Cu (No. 225), interstitial N paired with interstitial O, 108-site cell, pair separation 4.34 Å, no common host neighbours, N with 6 and O with 6 Cu neighbours by PBEsol on rescaled r²SCAN geometries (remark: not checked against measurements; may not be converged with the k-mesh) -> pair binding energy (positive when binding is favorable) 0.013 eV